Computed values

[r2SCAN+rVV10] amorphous SiO₂ with a surface OH concentration of 4.1 per nm², reaction O-H* + SiHCl3 → O-SiHCl2* + HCl (first ligand exchange), 1.45 nm² simulation cell (remark: this method missed its lab check on barriers; one patch of a glass that a learned potential made): transition-state energy relative to the adsorbed state = 0.93 eV, E_TS − E(separated reactants) = 0.30 eV, E_a,rev (from adsorbed products) = 0.95 eV, energetic span of the reaction path, desorption included (largest rise from any state to a later one) = 0.93 eV